Computed values

crystal  system  functional  remark  lower limit of log10 of the uptake-rate ratio Mo(110)/Si3N4 at 150 °C  lower limit of log10 of the uptake-rate ratio Mo(110)/Si3N4 at 250 °C  lower limit of log10 of the uptake-rate ratio Mo(110)/Si3N4 at 350 °C  upper bound on log10 of the uptake-rate ratio, Mo(110) to Si3N4, at 150 °C  upper bound on log10 of the uptake-rate ratio, Mo(110) to Si3N4, at 250 °C  upper bound on log10 of the uptake-rate ratio, Mo(110) to Si3N4, at 350 °C
uncovered Mo(110) vs. NH2/NH-terminated amorphous Si3N4 (4.3 and 4.3 per nm² respectively)  initial uptake of tricarbonyl(cycloheptatriene)molybdenum after the inhibitor acetylacetone (enol) (100 Pa; a layer with a one-molecule gap in each cell wherever it stays), precursor pressure at the surface 10 Pa  transition-state theory on rev-vdW-DF2//r2SCAN+rVV10 (no better than guessing on published processes)  this method missed its lab check on sticking probabilities; first steps on ideal surfaces, not a film's selectivity; one patch of a glass that a learned potential made; the limits are for a further step that takes 1 s or no time; the slab has a lower form; this approach missed its lab check on selectivity; uptake on Mo(110) is rough  4.1  0.4  -2.1  15.4  13.2  11.0